DFT results

Calculations on Ga on In's site next to Ga on In's site in bixbyite In2O3 (Ia-3) (charge +1, spin 1/2, on the In site with 6 O at a mean 2.18 Å and the In site with 6 O at a mean 2.19 Å, about C1 symmetry, nucleus: In with 6 O at 2.13 to 2.21 Å, 2.19 Å from the atom with the most spin) with PBEsol on HSE06 geometries (remark: the isotropic part lacks core polarization) yield an isotropic ¹¹⁵In hyperfine coupling a of -110 MHz and an axial ¹¹⁵In hyperfine coupling b (A∥ = a + 2b) of -2.35 MHz.
Calculations on the gas-phase dissociative electron attachment e⁻ + MnCp(CO)2(CNMe) → MnCp(CO)2⁻ + CNMe (CNMe: methyl isocyanide) with B2GP-PLYP-D3(BJ)//ωB97X-D3(BJ) (remark: not checked against measurements; the double hybrid and the other functionals disagree; spin-contaminated) yield a thermochemical threshold energy at 0 K of 2.25 eV.
Calculations on a surface Zr atom (bonded to 6 O, and to Cl of the adsorbate; 0.8 Å below the adsorbate-free surface's top heavy atom; one of 3 alike) beside the adsorbed product of the step SiCl3* → SiCl2* + Cl* (earlier: Si2Cl6 dissociates at its bond to SiCl3; SiCl3 = trichlorosilyl) on clean (-111) face of ZrO<sub>2</sub> in the monoclinic phase (adsorption density 0.75 nm⁻²) with PBEsol ΔSCF on r2SCAN+rVV10 geometries (remark: its lab check passed, but had no case like this; the product may have lower forms; less sure for a transition metal in a compound) yield a core-level Zr 3d5/2 binding-energy shift (relative to the substrate's own line) of -0.12 eV.
Calculations on an O atom (bonded to 3 In and 1 Ga at 1.92 to 2.40 Å) in amorphous In-Ga-O with In:Ga = 2:1 (quenched structure 6, no defects) with HSE06 on r2SCAN geometries (remark: such values missed their lab check; a learned potential made the glass) yield a quadrupole coupling C_Q of ¹⁷O of 2.23 MHz.